{"compound": "Mg2La2Ag3AuIn2", "space_group": "C2", "system": "on the lattice of Mg2La2Ag3AuAl2", "method": "DFT (PBEsol)", "lowest ω_opt(Γ) (< 0 if imaginary) [1/cm]": 34.93}